First-principles data

cubic Li5BiO (F-43m) by r2SCAN+D4 → electron effective mass m* 0.07 mₑ
Pb3Ti2SnO9 (P4mm) by r2SCAN → electron effective mass m* 0.84 mₑ
trigonal HfGeSi2O8 (P3m1), at p = 1.5 GPa by PBE → electron effective mass m* 0.64 mₑ
K2PbO3 (Cmcm) by PBEsol → electron effective mass m* 0.45 mₑ
hexagonal MgIn2SiO6 (P-6m2) by LDA → electron effective mass m* 0.19 mₑ
tetragonal GeSn3O4 (P4mm), lattice fixed to that of CdSn3O4 by rVV10 → electron effective mass m* 0.30 mₑ
monoclinic BaSn3O4 (Cm) by LDA → electron effective mass m* 0.50 mₑ
zinc-blende GaAs (F-43m) by PBEsol → electron effective mass m* 0.02 mₑ; vs experiment: electron mass 0.067 m_e (zinc blende, 0 K)
orthorhombic K2LiVS4 (Fddd) by r2SCAN → electron effective mass m* 1.72 mₑ
rhombohedral InBN2 (R3m) by TPSS → electron effective mass m* 0.14 mₑ
orthorhombic HInO2 (Pmn2_1) by r2SCAN → electron effective mass m* 0.26 mₑ
rhombohedral YSc2In2N5 (R3m) by r2SCAN → electron effective mass m* 0.58 mₑ
orthorhombic KLaTi2O6 (Amm2), under +3.6% shear between [001] and [100] by PBE+U → electron effective mass m* 1.08 mₑ
tetragonal AlInN2 (P-4m2), lattice fixed to that of AlGaN2 by PW91 → electron effective mass m* 0.22 mₑ
orthorhombic HgInGaSe4 (Aem2) by PBEsol (remark: doubtful: the gap is so narrow that the bands may be inverted) → electron effective mass m* 0.06 mₑ
MgCdZnS3 (P3m1) by PBE → electron effective mass m* 0.19 mₑ
cubic Ba2TiPbO6 (Fm-3m) by PBEsol → electron effective mass m* 0.37 mₑ
monoclinic BAl2AsSb2 (Cm) by WC (remark: doubtful: the gap is so narrow that the bands may be inverted) → electron effective mass m* 0.25 mₑ
monoclinic HfZrO4 (HZO) (P2_1), biaxially strained by +3.6% in the (010) plane by PBEsol (remark: doubtful) → electron effective mass m* 2.44 mₑ
monoclinic In2GaAl3N6 (Cm), biaxially strained by -0.75% in the (001) plane by PBEsol → electron effective mass m* 0.20 mₑ
monoclinic CuGaSiO4 (Cc), biaxially strained by -0.5% in the (001) plane by r2SCAN → electron effective mass m* 1.06 mₑ
InGaAlP3 (P63mc) by PBEsol (remark: doubtful) → electron effective mass m* 0.13 mₑ
orthorhombic WMoS4 (Pmma), lattice fixed to that of WMoSe4 by rev-vdW-DF2 → electron effective mass m* 0.52 mₑ
tetragonal BaCaTi2O6 (P4mm) by PBE (remark: doubtful) → electron effective mass m* 0.71 mₑ